LAK ΔSCF on r2SCAN geometries predicts that an O atom (neighbours Zn at 1.89 Å (which has 4 O), Zn at 1.96 Å (5 O), In at 1.98 Å (5 O); 2.5 Å from the defect) at an O vacancy holding one H (charge -1; as H on metal; the missing O was bonded to 4 In; nearest metals Ga at 1.7 Å, In at 1.7 Å, In at 1.8 Å, In at 3.2 Å and Zn at 3.6 Å) in amorphous In-Ga-Zn oxide (In:Ga:Zn = 4:1:1) (remark: not checked against measurements; a learned potential made the glass; it may ionize in a larger cell; metals trap two of the electrons, and in HSE06 such forms are almost never as stable as charge +1; without the cell's charged background, about 0.2 eV higher per unit of positive charge) has an O 1s chemical shift in binding energy, referenced to the average of all O sites in the defect-free film of -0.75 eV. r2SCAN ΔSCF gives an O atom (neighbours Ga at 1.81 Å (which has 4 O), Zn at 1.91 Å (4 O), Zn at 1.93 Å (4 O); 3.76 Å from the defect) at an O vacancy (charge 0; the missing O was bonded to 2 Ga and 1 Zn; nearest metals Ga at 1.6 Å, Ga at 1.6 Å, Zn at 2.9 Å, Zn at 3.4 Å and Zn at 3.4 Å) in amorphous GaZnO_x (Ga/Zn = 1/2) (remark: not checked against measurements; a learned potential made the glass; includes a lasting rearrangement of the glass) an O 1s chemical shift in binding energy, referenced to the average of all O sites in the defect-free film of 0.14 eV. r2SCAN ΔSCF predicts that an O atom (neighbours Zn at 2.00 Å (which has 4 O), In at 2.15 Å (6 O), In at 2.16 Å (6 O), In at 2.20 Å (6 O)) in amorphous InGaZnO4 (defect-free, quenched sample 2) (remark: not checked against measurements; a learned potential made the glass) has an O 1s chemical shift in binding energy, referenced to the average of all O sites in the defect-free film of -0.28 eV. HSE06 ΔSCF predicts that an O atom (bonded to 3 Al at 1.78 to 1.87 Å; 6.0 Å into the amorphous Al2O3 from the interface) in a stack of Al₂O₃ film on the Ga-terminated GaAs(001) substrate (remark: atoms' shifts narrowly missed their lab check; one small model of the interface) has an O 1s core-electron binding energy shift (ΔCEBE), with the a-Al₂O₃ interior average set to zero of 0.47 eV. HSE06 ΔSCF gives an O atom (bonded to 2 Si at 1.60 to 1.75 Å with an angle of 116°; 2.3 Å from the defect's centre; 1.0 Å into the amorphous SiO2 from the interface) at interstitial H (charge -1; 0.6 Å into the amorphous SiO2 from the interface) in a stack of SiO2 on Si(111) (remark: atoms' shifts narrowly missed their lab check; one small model of the interface) an EB − ⟨EB⟩ for O 1s (average taken inside the amorphous SiO₂ without the defect) of -2.44 eV. HSE06 ΔSCF on r2SCAN geometries predicts that an O atom (neighbours Ga at 1.85 Å (which has 4 O), Ga at 1.90 Å (3 O), Ga at 1.93 Å (4 O); 2.2 Å from the defect) at an O vacancy (charge 0; the missing O was bonded to 4 Ga; nearest metals Ga at 1.8 Å, Ga at 2.1 Å, Ga at 2.3 Å, Ga at 2.3 Å and Ga at 3.2 Å) in amorphous InGaO_x (In/Ga = 1/2) (remark: not checked against measurements; a learned potential made the glass) has an O 1s chemical shift in binding energy, referenced to the average of all O sites in the defect-free film of 0.59 eV. HSE06 ΔSCF on r2SCAN geometries predicts that interstitial N (Nᵢ) in corundum (alumina) (charge -1, atom: O with 1 N at 1.50 Å and 2 Al at 1.81 to 1.88 Å, 1.5 Å from the defect) (remark: such values missed their lab check) has a ΔEB(O 1s) relative to the perfect crystal of -0.75 eV. HSE06 ΔSCF on r2SCAN geometries gives an O atom (neighbours Ga at 1.87 Å (which has 4 O), In at 2.08 Å (5 O), In at 2.48 Å (6 O)) in amorphous 1:3:2 indium-gallium-zinc oxide (defect-free quenched configuration #1) (remark: not checked against measurements; a learned potential made the glass) an O 1s chemical shift in binding energy, referenced to the average of all O sites in the defect-free film of -0.77 eV. r2SCAN ΔSCF on r2SCAN+rVV10 geometries predicts that an O atom (bonded to C, and to 2 Mo of the surface) of intact adsorbed hexafluoroacetylacetone (enol) on bare Mo(110) (coverage 0.89 per nm²) (remark: not checked against measurements) has a core-level O 1s binding-energy shift (relative to O bonded to C in gaseous Hhfac, after adding the adsorbate-free surface's work function) of -2.88 eV, an initial-state part of the O 1s shift (relative to O bonded to C in gaseous Hhfac, after adding the adsorbate-free surface's work function) of 0.23 eV and a final-state (screening) part of the O 1s shift (relative to O bonded to C in gaseous Hhfac, after adding the adsorbate-free surface's work function) of -3.11 eV. r2SCAN ΔSCF gives the O atom (of those within 4 Å) whose 1s level changes most at an O vacancy (charge 0) in amorphous 1:1:4 indium-gallium-zinc oxide (remark: not checked against measurements; a learned potential made the glass; some sites may ionize in a larger cell; some sites include a lasting rearrangement of the glass) an O 1s core-level shift (CLS) averaged over 16 sites and referenced to the mean O binding energy in the defect-free film of -0.06 eV, an O 1s core-level binding energy shift relative to the O average in the defect-free film (minimum over 16 sites) of -0.61 eV, a ΔBE(O 1s) relative to the O mean in the defect-free film (max of 16 sites) of 0.44 eV, a 1-sigma scatter of the oxygen 1s core-electron binding energy shift (ΔCEBE) across 16 sites of 0.34 eV, a ΔEB(O 1s) averaged over the 4 sites with a first coordination shell of 1 Ga and 3 Zn, measured from the mean O value in the film without defects of 0.12 eV and a mean shift in O 1s core-electron binding energy (ΔCEBE) across the 4 sites whose first coordination shell is 4 Zn, measured from the O average in the defect-free film of -0.07 eV. PBEsol ΔSCF on HSE06 geometries gives an O atom (bonded to 1 Ga at 1.97 Å, 2 Zn at 1.98 to 1.99 Å and 1 In at 2.07 Å; 1.0 Å into the amorphous InGaZnO4 from the interface) in a stack of amorphous SiO₂ on an amorphous InGaZnO₄ substrate (remark: atoms' shifts narrowly missed their lab check; one small model of the interface) an O 1s core-electron binding energy shift (ΔCEBE), with the a-InGaZnO₄ interior average set to zero of 0.08 eV, an initial-state O 1s CLS (vs. a-InGaZnO₄ interior average) of -0.17 eV and a final-state contribution to the O 1s core-level shift relative to the mean line inside the amorphous InGaZnO₄ of 0.25 eV. r2SCAN ΔSCF on HSE06 geometries gives an O atom (bonded to 3 Al at 1.72 to 1.93 Å; 3.0 Å from the defect's centre; 5.4 Å into the amorphous Al2O3 from the interface at the Ga face (0001) of Al0.25Ga0.75N) at an O vacancy (charge +2; 4.8 Å into the amorphous Al2O3 from the interface at the Ga face (0001) of Al0.25Ga0.75N) in a stack of Al₂O₃ on (0001)-oriented Al₀.₂₅Ga₀.₇₅N (remark: atoms' shifts narrowly missed their lab check; one small model of the interface; the glass has partly ordered; includes a wider rearrangement of the stack) an EB − ⟨EB⟩ for O 1s (average taken inside the amorphous Al₂O₃ without the defect) of 1.70 eV. r2SCAN ΔSCF gives an O atom (neighbours Ga at 1.83 Å (which has 4 O), Ga at 1.86 Å (5 O), In at 2.13 Å (5 O)) in amorphous In-Ga-Zn oxide (In:Ga:Zn = 1:2:1) (defect-free, quenched sample 3) (remark: not checked against measurements; a learned potential made the glass) an O 1s chemical shift in binding energy, referenced to the average of all O sites in the defect-free film of 0.47 eV. PBEsol ΔSCF on r2SCAN geometries predicts that interstitial Rh (Rhᵢ) in monoclinic hafnium oxide (charge +3, atom: O with 1 Rh at 2.02 Å and 3 Hf at 2.13 to 2.22 Å, 2.0 Å from the defect) (remark: such values missed their lab check) has an O 1s XPS chemical shift vs. the equivalent site in the defect-free crystal of 1.37 eV and an O 1s core-level shift with respect to the site-averaged pristine bulk value of 1.13 eV. r2SCAN ΔSCF on HSE06 geometries gives an O atom (bonded to 3 Hf at 1.97 to 2.26 Å; 5.7 Å into the amorphous HfO2 from the interface) in a stack of amorphous HfO2 on amorphous InGaZnO4 (remark: atoms' shifts narrowly missed their lab check; one small model of the interface; the band offset between the layers probably has the wrong sign) an O 1s core-electron binding energy shift (ΔCEBE), with the a-InGaZnO₄ interior average set to zero of -1.04 eV. HSE06 ΔSCF on r2SCAN geometries gives the O atom (of those within 4 Å) whose 1s level changes most at an O vacancy holding one H (charge -1; with two electrons trapped on metals) in amorphous 3:2:1 indium-gallium-zinc oxide (remark: not checked against measurements; a learned potential made the glass; without the cell's charged background, about 0.2 eV higher per unit of positive charge; most sites may ionize in a larger cell; some sites include a lasting rearrangement of the glass; most sites are probably less stable than at charge +1) an O 1s core-level shift (CLS) averaged over 6 sites and referenced to the mean O binding energy in the defect-free film of -0.45 eV, an O 1s core-level binding energy shift relative to the O average in the defect-free film (minimum over 6 sites) of -0.80 eV and a ΔBE(O 1s) relative to the O mean in the defect-free film (max of 6 sites) of 0.21 eV. LAK ΔSCF on r2SCAN geometries predicts that an O atom (neighbours Zn at 1.97 Å (which has 4 O), In at 2.09 Å (5 O), In at 2.20 Å (6 O), In at 2.20 Å (6 O)) in amorphous 10:1:1 indium-gallium-zinc oxide (defect-free quenched configuration #2) (remark: not checked against measurements; a learned potential made the glass) has an O 1s chemical shift in binding energy, referenced to the average of all O sites in the defect-free film of 0.62 eV. r2SCAN ΔSCF gives an O atom (neighbours Ga at 1.93 Å (which has 5 O), In at 2.11 Å (6 O), In at 2.18 Å (5 O); 1.87 Å from the defect) at an O vacancy (charge +2; the missing O was bonded to 3 In and 1 Ga; nearest metals Ga at 2.1 Å, In at 2.2 Å, In at 2.6 Å, In at 2.6 Å and Ga at 3.3 Å) in amorphous InGaO_x (In/Ga = 2/1) (remark: not checked against measurements; a learned potential made the glass; without the cell's charged background, about 0.2 eV higher per unit of positive charge) an O 1s chemical shift in binding energy, referenced to the average of all O sites in the defect-free film of 0.46 eV. PBEsol ΔSCF on r2SCAN+rVV10 geometries predicts that an O atom (in MoO2; bonded to Mo) of the adsorbed product of the step MoO2Cl* → MoO2* + Cl* (earlier: MoO2Cl2 dissociates at its bond to Cl) on bare Ru(0001) (coverage 0.99 per nm²) (remark: not checked against measurements; the product may have lower forms) has an O 1s core-electron binding energy shift (ΔCEBE) relative to O bound to Mo in an isolated MoO₂Cl₂ molecule once the adsorbate-free substrate's work function is added of -4.18 eV. HSE06 ΔSCF gives an O atom (bonded to 1 H at 1.05 Å and 2 Si at 1.72 to 1.73 Å; bonded to the added H; 4.2 Å into the amorphous SiO2 from the interface) at interstitial H (charge +1; 4.8 Å into the amorphous SiO2 from the interface) in a stack of Si₀.₅Ge₀.₅(001)/SiO₂ heterostructure with the Si₀.₅Ge₀.₅ epitaxially strained to Si (remark: atoms' shifts narrowly missed their lab check; one small model of the interface; the alloy is an ordered stand-in) an EB − ⟨EB⟩ for O 1s (average taken inside the amorphous SiO₂ without the defect) of 2.91 eV. PBEsol ΔSCF on HSE06 geometries gives an O atom (bonded to 2 Hf at 2.06 to 2.11 Å and 1 Zr at 2.14 Å; 2.7 Å from the defect's centre; 5.7 Å into the orthorhombic Hf0.5Zr0.5O2 from the interface) at an O vacancy (charge +1; spin moment 1 μB; 3.0 Å into the orthorhombic Hf0.5Zr0.5O2 from the interface) in a stack of orthorhombic-phase (100) Hf₀.₅Zr₀.₅O₂ on top of a-SiO₂ (remark: atoms' shifts narrowly missed their lab check; one small model of the interface; the alloy is an ordered stand-in; the mean of any spin-split line) a core-level O 1s binding-energy shift (relative to the mean line inside the orthorhombic Hf0.5Zr0.5O2 without the defect) of 0.09 eV. r2SCAN ΔSCF predicts that an O atom (neighbours Zn at 1.90 Å (which has 4 O), Zn at 1.96 Å (4 O), In at 2.18 Å (5 O), In at 2.44 Å (6 O); 1.56 Å from the defect) at an O vacancy (charge +2; the missing O was bonded to 3 In and 2 Zn; nearest metals In at 2.0 Å, In at 2.4 Å, Zn at 2.5 Å, Zn at 2.7 Å and In at 2.7 Å) in amorphous InZnO_x (In/Zn = 1/1) (remark: not checked against measurements; a learned potential made the glass; without the cell's charged background, about 0.2 eV higher per unit of positive charge) has an O 1s chemical shift in binding energy, referenced to the average of all O sites in the defect-free film of 0.18 eV. r2SCAN ΔSCF on r2SCAN+rVV10 geometries gives an O atom (in OH; bonded to H, and to C of the surface; accepting an H bond from O, donating an H bond to O) of reacted H2O2 (split into OH (on Si) and CH4O (with CH3 from the slab, with no bond to the surface)) on amorphous SiO₂ surface with Si-CH₃ species at an areal density of 4.1 nm⁻² (areal coverage of 0.69 per square nanometer) (remark: not checked against measurements; one small patch, and a learned potential made the glass; other products may be lower) a ΔBE(O 1s) vs. O bonded to H and O in H₂O₂(g) of -2.71 eV, an initial-state part of the O 1s shift (relative to O bonded to H and O in gaseous H2O2) of -1.44 eV and a final-state (screening) part of the O 1s shift (relative to O bonded to H and O in gaseous H2O2) of -1.27 eV. PBEsol ΔSCF on r2SCAN geometries predicts that an O atom (bonded to 1 Al at 1.90 Å, 1 Ti at 1.92 Å and 1 Hf at 2.09 Å; bonded to the added Al; 1.5 Å into the amorphous HfO2 from the electrode's outer plane) at Al on N's site (0.7 Å outside the electrode's outer plane) in a stack of amorphous HfO2 between TiN(001) electrodes with 5.2 more O per nm² (remark: atoms' shifts narrowly missed their lab check; one small model of the interface; the stack has a lower, rebuilt form; includes a wider rearrangement of the stack; atoms move off their sites) has a ΔBE (O 1s, same atom, with defect minus without) of 0.48 eV, an O 1s core-level shift in the initial-state approximation, with respect to the same atom in the absence of the defect of 0.24 eV and a final-state relaxation contribution to the O 1s BE shift vs. the same atom with no defect of 0.24 eV. PBEsol ΔSCF on HSE06 geometries predicts that an O atom (bonded to 2 Si at 1.61 to 1.63 Å with an angle of 147°; 2.6 Å into the amorphous SiO2 from the Si0.75Ge0.25/SiO2 interface at the channel's lower face) in a stack of HfO₂/SiO₂/Si₀.₇₅Ge₀.₂₅(001) (channel strained to Si) (remark: atoms' shifts narrowly missed their lab check; one small model of the interface; the alloy is an ordered stand-in) has an O 1s CLS (ref. mean BE inside a-SiO₂ on the upper channel surface) of 0.00 eV, an O 1s initial-state shift with respect to the average binding energy in the interior of the amorphous SiO₂ on top of the channel of 0.05 eV and a final-state contribution to the O 1s core-level shift relative to the mean line inside the amorphous SiO₂ on the upper face of the channel of -0.05 eV. HSE06 ΔSCF gives an O atom (bonded to 2 Si at 1.64 Å with an angle of 131°; 3.1 Å from the defect's centre; 0.9 Å into the amorphous SiO2 from the interface at the Si face (0001) of 4H-SiC) at a regular C-C bond with added H (charge 0; spin moment 1 μB; 1.0 Å into the 4H-SiC from the interface at the Si face (0001) of 4H-SiC) in a stack of SiO₂/4H-SiC stack with (0001) and (000-1) interfaces (model 4) (remark: atoms' shifts narrowly missed their lab check; one small model of the interface; the mean of any spin-split line; the passivant doesn't stay bonded at the defect; the named bond stays whole, and another breaks) an EB − ⟨EB⟩ for O 1s (average taken inside the amorphous SiO₂ without the defect) of -0.83 eV. PBEsol ΔSCF on r2SCAN geometries predicts that the H–C complex (Hᵢ–C_O) in c-indium oxide (charge +1, atom: O with 1 C at 1.50 Å and 2 In at 2.19 to 2.21 Å, 1.5 Å from the defect) (remark: such values missed their lab check) has a ΔEB(O 1s) relative to the perfect crystal of 1.29 eV. HSE06 ΔSCF on r2SCAN+rVV10 geometries predicts that an O atom (in C2H4O2; bonded to H and C) of reacted acetic acid (inserted into a surface Si-Si bond) on Si(100)-(2×1) with the dangling bond of every dimer atom saturated by one H (areal coverage of 0.85 per square nanometer) (remark: not checked against measurements; other products may be lower) has an O 1s CLS vs. gaseous AcOH (O site bonded to H and C) of -2.58 eV. PBEsol ΔSCF on r2SCAN+rVV10 geometries predicts that an O atom (bonded to C; O-C 1.17 Å; one of 3 alike) of intact adsorbed Mo(CO)6 on clean (111) surface of iridium (areal coverage of 0.98 per square nanometer) (remark: not checked against measurements; at best metastable, as a reacted form is lower) has a core-level shift (CLS) of O 1s, after addition of the surface's pre-adsorption work function, with respect to O bound to C in the free hexacarbonylmolybdenum(0) molecule of -2.94 eV. r2SCAN ΔSCF predicts that an O atom (neighbours In at 2.06 Å (which has 6 O), In at 2.15 Å (5 O), In at 2.19 Å (5 O)) in amorphous 3:1:1 indium-gallium-zinc oxide (defect-free quenched configuration #2) (remark: not checked against measurements; a learned potential made the glass) has an O 1s chemical shift in binding energy, referenced to the average of all O sites in the defect-free film of -0.56 eV. HSE06 ΔSCF on r2SCAN geometries predicts that an O atom (of a hydroxyl; neighbours In at 2.12 Å (which has 5 O), In at 2.28 Å (6 O), In at 2.30 Å (6 O); H at 0.987 Å; 0.99 Å from the defect) at interstitial H (charge +1; as a hydroxyl; nearest metals In at 2.4 Å, Ga at 2.7 Å, In at 2.7 Å, In at 2.8 Å and In at 2.9 Å) in amorphous In-Ga oxide (In:Ga = 3:1) (remark: a learned potential made the glass; without the cell's charged background, about 0.2 eV higher per unit of positive charge) has an O 1s chemical shift in binding energy, referenced to the average of all O sites in the defect-free film of 1.64 eV. HSE06 ΔSCF gives an O atom (bonded to 2 Zn at 2.02 to 2.12 Å, 1 Hf at 2.10 Å and 1 In at 2.34 Å; 2.7 Å from the defect's centre; 1.0 Å into the amorphous InGaZn4O7 from the interface) at an O vacancy with added F (charge +1; 0.3 Å into the amorphous InGaZn4O7 from the interface) in a stack of amorphous HfO₂ on an amorphous InGaZn₄O₇ substrate (remark: atoms' shifts narrowly missed their lab check; one small model of the interface) an EB − ⟨EB⟩ for O 1s (average taken inside the amorphous InGaZn₄O₇ without the defect) of -0.56 eV.